Simulation summary

formula & symmetry & theory & remark & E_mix (ref. Ni3Pt and Ni3Co, both P63/mmc) [meV per atom] \\
\hline
Co1 Ni6 Pt1 & P-6m2, hexagonal & PBEsol+SOC & doubtful: it includes the strain energy of another functional's geometry & 10.79 \\